Computed values

We ran ωB97M-V/C-PCM//B3LYP-D4 on the aqueous wet-etch step in which HF breaks the Si-Br bond of Si(SiH3)3-Br (a cluster model for silicon previously etched with a halogen) (1 additional explicit water molecule(s), etchant 1 mol/L, associative pathway) (remark: this method missed its lab check; no saddle was found, so a constrained structure stands in for it; in ωB97M-V/SMD it lies below a neighboring minimum, so is no barrier from that side) and found that its Gibbs energy of the Si–Br cleavage transition state (TS2) at 25 °C measured from the reactants at infinite separation is 45.9 kJ mol⁻¹. When H interstitial near the amorphous HfO2/amorphous SiO2 interface (distance to interface 1 = 1.8 Å, in a-HfO2, CN(O) = 1 at q = +1, CN(Hf) = 2 at q = -1) is calculated with DFT (r2SCAN) (remark: one site in one model; the H stays a proton, with its electrons on the stack's own atoms; not converged with the cell's size; its depth differs with its charge; the same calculation in HSE06 missed its lab check), the effective correlation energy U for defect charge q = 0 is -1.90 eV. When Ba on Hf's site next to W on Hf's site in monoclinic HfO2 (P21/c) (charge -2, spin 1, about C1 symmetry, nucleus: Hf with 7 O at 2.05 to 2.25 Å, 3.46 Å from the atom with the most spin) is calculated with DD-PBE0 on HSE06 geometries, the local spin population from Voronoi analysis is 0.004 electrons. We ran DFT (r2SCAN) on RuO2 (P4_2/mnm) (rutile-type structure, uniaxial tension along [100], other stresses relaxed) (remark: run without spin, though a magnetic state lies lower at the highest stress) and found that its ΔV/V0 at 1% tensile strain is 0.1 %, its ΔV/V0 at 2.5% tensile strain is 0.2 %, its ΔV/V0 at 5% tensile strain is 0.3 %, its ΔV/V0 at 7.5% tensile strain is 0.4 %, its ΔV/V0 at 10% tensile strain is 0.6 % and its ΔV/V0 at 12.5% tensile strain is 0.8 %. We ran PBE0-D3(BJ)/SMD//B3LYP-D4 on the aq. reaction producing Si(ONH2)(SiH3)3 + SiH4 from NH2OH + Si(SiH3)4 (1 molar in pure water, molecules treated as undissociated, explicit solvent omitted) (remark: checked against only a few measurements) and found that its Gibbs free energy of reaction at 25 °C is -20.4 kJ mol⁻¹. When CCOH* on Ir(100) is calculated with r2SCAN+rVV10//rev-vdW-DF2 (remark: the same calculation in rev-vdW-DF2 missed its lab check), the E_form (ref. CH4(g), H2O(g), H2(g)) is 2.34 eV. We ran RPBE on NiAl (Pm-3m) (relaxed shear on the (110) plane in the [001] direction at a fixed hydrostatic pressure of −2 GPa, stress and strain measured from equilibrium at that pressure) and found that its shear force per unit deformed area at 1.4% shear strain is 1.46 GPa, its shear force per unit deformed area at 3.5% shear strain is 3.62 GPa, its shear force per unit deformed area at 7% shear strain is 7.02 GPa, its shear force per unit deformed area at 10.5% shear strain is 9.91 GPa, its shear force per unit deformed area at 14% shear strain is 12.1 GPa and its shear force per unit deformed area at 17.5% shear strain is 13.4 GPa. When the etch step (*O)Si(OH)3 + H2O(g) + H2O(g) → *OH + H2O(g) + Si(OH)4(g) (H2O breaking the last Si-O back bond, with a second H2O as the proton's relay; once the site has reacted with 2 H2O) on α-quartz SiO2(10-10) with 7.6 vicinal silanols per nm² (1.31 nm² cell) is calculated with transition-state theory on HSE06-D3(BJ)//r2SCAN+rVV10 (remark: r2SCAN+rVV10 missed its lab check on barriers; a higher saddle may lie on the way; other bonds change too; the products lie above the transition state), the log₁₀ of the surface reaction rate constant k (s⁻¹) from the adsorbed state at 25 °C is -15.5, the log₁₀ of the surface reaction rate constant k (s⁻¹) from the adsorbed state at 250 °C is -3.9 and the log₁₀ of the surface reaction rate constant k (s⁻¹) from the adsorbed state at 600 °C is 2.2. When H_i in the interface region of Al2O3 on As-terminated GaAs(001) (7.3 Å into the GaAs from interface 2, the lower As-terminated (001) face of GaAs against Al2O3, bonded to 1 As + 1 Ga at charge +1, bonded to 1 Ga at charge -1) is calculated with TASK (remark: one site in one model; shallow levels aren't counted; its depth differs with its charge), the thermodynamically stable charge state for EF at the GaAs valence band maximum is 1 e and the most stable defect charge when the Fermi energy is at the bottom of the GaAs conduction band is -1 e. When the etch step ClF3(g) → ClF2 (on 1 As and 1 In) + F (on 1 In) (ClF3 breaking its Cl-F bond) on pristine InAs(110) (computational cell spanning 1.57 nm² in the surface plane) is calculated with RPBE//r2SCAN+rVV10 (remark: not checked against measurements), the ΔE (separated reactants → product) is -3.00 eV. We ran hybrid DFT (HSE06) on a near-interface N vacancy complexed with 2 H atoms for Si3N4 on the polar faces of GaN (Si3N4/GaN interface #2 (N-polar, (000-1)), 1.4 Å on the amorphous Si3N4 side) (remark: one site in one model; shallow levels aren't counted; the passivant doesn't stay bonded at the defect) and found that its thermodynamically stable charge state for EF at the GaN valence band maximum is 3 e and its most stable defect charge when the Fermi energy is at the bottom of the GaN conduction band is 1 e. We ran DFT (r2SCAN) on Hf at the Cu Σ3 (112)[1-10] symmetric tilt GB (fcc) (substitutional at the most open Cu site, one solute per 0.63 nm²) (remark: this method missed its lab check) and found that its energy of the segregated solute minus that of the solute on a substitutional site in bulk Cu is -0.41 eV. When an O atom (neighbours Ga at 1.85 Å (which has 4 O), Ga at 1.86 Å (4 O), Zn at 2.01 Å (4 O)) in amorphous mixed oxide of indium, gallium and zinc in the atomic proportions 2:3:1 (non-defective cell, melt-quench realization 5, spectrum broadened by 1 eV, photon energies calibrated using the experimental ZnO peak) is calculated with r2SCAN with half a core hole (remark: not checked against measurements; a learned potential made the glass), the absolute height of the 1st of 3 peaks in the oxygen K-edge absorption spectrum is 1.03 Mb, the σ_peak (O K-edge, 2nd of 3 peaks) is 1.18 Mb and the σ_peak (O K-edge XAS, peak 3 of 3) is 0.42 Mb. We ran PBEsol at r2SCAN's lattice on the S-Mg pair (S_As–Mg_Ga) in zinc blende GaAs (0 charge state, C_3v configuration) and found that its average S–Ga bond length (3 bonds of the defect S, 64-site supercell, single k-point) is 2.442 Å and its Mg-S bond distance at the defect in the 64-site cell with one k-point is 2.491 Å. When the homogeneous gas-phase protolytic reaction between TaF5 and CH3CH2OH producing Ta(CH3CH2O)F4 and HF is calculated with ωB97M-V//ωB97X-D3(BJ), the κ_Eck at 100 °C for the highest-lying TS is 1, the κ_Eck at 200 °C for the highest-lying TS is 1, the κ_Eck at 300 °C for the highest-lying TS is 1 and the κ_Eck at 400 °C for the highest-lying TS is 1. When an O atom (bonded to 2 In and 1 Ga; 2.94 Å from the defect) at an O vacancy holding one H (charge +1; as H on metal; the missing O was bonded to 3 In and 1 Zn; nearest metals In at 2.1 Å, In at 2.2 Å, Zn at 2.6 Å, In at 2.7 Å and Zn at 2.9 Å) in amorphous mixed oxide of indium, gallium and zinc in the atomic proportions 3:1:1 is calculated with DFT (r2SCAN) (remark: such values missed their lab check; a learned potential made the glass; the sign means little, as η is near 1), the ¹⁷O QCC (C_Q) is -3.65 MHz and the ηQ is 0.92. When a substitutional N impurity at the O site (N_O) in rutile SnO2 (P4_2/mnm) (M_tot = 1 μ_B at q = 0, M_tot = 0 μ_B at q = -1) is calculated with hybrid DFT (HSE06) (remark: such energies were too low in their lab check), the optical ionization energy (vertical) for electron detrapping from charge -1 is 1.41 eV and the photon energy of vertical emission on hole capture at charge -1, if radiative is 1.45 eV. When the reaction MoO2F2* + B* → MoO2F* + BF* on Mo(110) precovered with 23.2 B per nm² (1.12 nm² of surface per periodic cell) is calculated with harmonic transition-state theory on optB88-vdW//rev-vdW-DF2 (remark: the same calculation in rev-vdW-DF2 missed its lab check on clean surfaces' barriers; may be too fast, as any rise to the separated fragments isn't counted), the log₁₀(k1/s⁻¹), forward step, per site with θ = 1 for each adsorbed reactant, T = 200 °C is 0.0, the log₁₀(k1/s⁻¹), forward step, per site with θ = 1 for each adsorbed reactant, T = 300 °C is 2.2 and the log₁₀(k1/s⁻¹), forward step, per site with θ = 1 for each adsorbed reactant, T = 400 °C is 3.8. We ran rev-vdW-DF2 on Al(C2H5)2(Cp)* ⟶ Al(C2H5)(Cp)* + C2H5* on Al/Ru-terminated RuAl (110) (remark: this method missed its lab check; an adsorbate's ring lies on the surface, and has nearly left its metal) and found that its activation energy (Ea) relative to the adsorbed reactant state is 0.09 eV. When an interstitial Ta impurity in hydrogenated silicon nitride dielectric (amorphous SiN:H, [H] = 20 at.%) (most stable site in each amorphous cell, cell-averaged) is calculated with DD-PBE0 on r2SCAN geometries (remark: not checked against measurements; the glass is a bond-switching model; the guest binds to a flaw of the glass in some cells), the (4+/2+) CTL above the VBM is 1.74 eV. When the ligand transfer F* + SiCl2(CH3)2 → Cl* + SiFCl(CH3)2, which hands Cl to a top Mg atom (originally bonded to 5 F) on MgF2(110) (1.58 nm² cell) is calculated with RPBE//r2SCAN+rVV10 (remark: not checked against measurements; the ligand ends on another atom), the energy of the separated products relative to the most strongly bound state found is 0.36 eV. When charge-compensated Er-doped tetragonal HfO2 (P42/nmc) with Er on 6.25% of cation sites and vacancies on 1.56% of O sites (Hf30Er2O63 SQS supercell, one configuration, matched to the polar phase's (001) plane at -2% biaxial strain, own lowest-energy orientation) is calculated with HSE06 on r2SCAN+rVV10 geometries (remark: not checked against measurements; 4f levels left out), the ΔE_HOMO relative to the polar Pca2_1 film, aligned at the anions is -0.04 eV and the conduction-band-minimum shift from the polar Pca21 film's value, anion-aligned is 1.04 eV. When cleavage fracture on (111) planes in BeTe (F-43m) (cleavage between adjacent Be and Te planes spaced 2.45 Å apart) is calculated with DFT (r2SCAN) (remark: may depend on the slab's thickness), the largest magnetic moment on any atom after complete rigid separation is 0.15 μB. We ran r2SCAN+rVV10 with HSE06 band edges on an interstitial Ru atom (Ru_i) in antimonselite (Sb2Se3) (remark: a lower state may be missing) and found that its ZPL for capture of a valence-band hole (initial charge state -2) is 0.76 eV, its relaxation energy E_rel (hole capture, initial charge -2) is 0.28 eV, its mean phonon energy of the q → q + 1 hole-capture transition with q = -2 is 13 meV, its classical barrier for nonradiative hole capture in charge state -2 is 0.20 eV and its spectral width of the emission at T = 300 K (h⁺ capture, initial q = -2) is 0.29 eV.